| Crystal | Symmetry | System | Theory | Remark | Result |
|---|---|---|---|---|---|
| SnY3C | R-3m | S at the C position (S_{C}), sublattice concentration 1/7 | LDA | - | electronic DOS in a window of about ±0.4 eV centered on the Fermi energy 0.486 states/eV per atom |
| Ni8AgCu4Sn3 | Pmmm | Mn substituting for Ni (next to 2 Ag, 4 Cu, 4 Ni and 2 Sn), 1 in 16 | PBEsol | - | electronic DOS in a window of about ±0.4 eV centered on the Fermi energy 0.514 states/eV per atom; degree of spin polarisation around E_F -8.76 %; total spin magnetic moment of the cell 3.188 μB; maximum spin magnetic moment on a single atom 3.331 μB |
| RhLa6Sb2 | P31m | Bi at the Sb position (Bi_{Sb}), sublattice concentration 1/6 | OFR2 | - | electronic DOS in a window of about ±0.4 eV centered on the Fermi energy 1.182 states/eV per atom |
| Zn2Cu2PdTi2 | R-3m | neutral Zn-on-Pd antisite defect (Zn_{Pd}), calculated in a cell of 28 atoms | r2SCAN+D3(BJ) | - | electronic DOS in a window of about ±0.4 eV centered on the Fermi energy 0.425 states/eV per atom; degree of spin polarisation around E_F 4.55 %; total spin magnetic moment of the cell 4.769 μB; maximum spin magnetic moment on a single atom 0.514 μB |
| NiLaSb2 | P4/nmm | neutral Sb-on-Ni antisite defect (Sb_{Ni}), calculated in a cell of 32 atoms | HSE06 | - | electronic DOS in a window of about ±0.4 eV centered on the Fermi energy 0.385 states/eV per atom |
| MoTa7 | P2/m | - | r2SCAN+SOC | - | electronic DOS in a window of about ±0.4 eV centered on the Fermi energy 1.162 states/eV per atom |
| MoW2NbS8 | Pmm2 | neutral W vacancy (V_{W}) (site 1 of 2), calculated in a cell of 24 atoms | optB88-vdW | - | electronic DOS in a window of about ±0.4 eV centered on the Fermi energy 0.565 states/eV per atom |
| Mg2Sr3 | P4/mbm | Ba at the Sr position (Ba_{Sr}) (4-fold site), sublattice concentration 1/18 | mBEEF | - | electronic DOS in a window of about ±0.4 eV centered on the Fermi energy 0.989 states/eV per atom |
| SrCuO2 | Cmcm | - | r2SCAN+rVV10 | - | electronic DOS in a window of about ±0.4 eV centered on the Fermi energy 0.174 states/eV per atom |
| LaRuGe | P4/nmm | neutral H interstitial, 24-atom cell | HSE06 | - | electronic DOS in a window of about ±0.4 eV centered on the Fermi energy 0.531 states/eV per atom |
| Ga3ZnAg4La2 | P-4m2 | neutral La vacancy (V_{La}), calculated in a cell of 30 atoms | r2SCAN+SOC | - | electronic DOS in a window of about ±0.4 eV centered on the Fermi energy 0.577 states/eV per atom |
| W5MoIr5Cu | Pm | Re substituting for W (site 5 of 5), 1 in 10 | PBEsol | - | electronic DOS in a window of about ±0.4 eV centered on the Fermi energy 0.575 states/eV per atom |
| Al3Au2Y | P6/mmm | Sn at the Al position (Sn_{Al}), sublattice concentration 1/18 | WC | - | electronic DOS in a window of about ±0.4 eV centered on the Fermi energy 0.307 states/eV per atom |
| V16SiC4 | C2/m | neutral V vacancy (site 2 of 6), 42-atom cell | HSE06 | - | electronic DOS in a window of about ±0.4 eV centered on the Fermi energy 0.504 states/eV per atom |
| Al2CuPt2 | P4/mbm | neutral Cu vacancy (V_{Cu}), calculated in a cell of 30 atoms | OFR2 | - | electronic DOS in a window of about ±0.4 eV centered on the Fermi energy 0.245 states/eV per atom |
| Au2Pd5V | I4/mmm | neutral Pd-on-vanadium antisite defect (Pd_{V}), calculated in a cell of 32 atoms | HSE06 | doubtful: a missing or small moment may come from starting with too little spin, or none | electronic DOS in a window of about ±0.4 eV centered on the Fermi energy 0.453 states/eV per atom |